Computed values

GaAl3P4 in P-43m, Sb on Ga's site, an ordered alloy by HSE06 hybrid DFT => emission FWHM at 300 K for hole capture in charge state +1 0.29 eV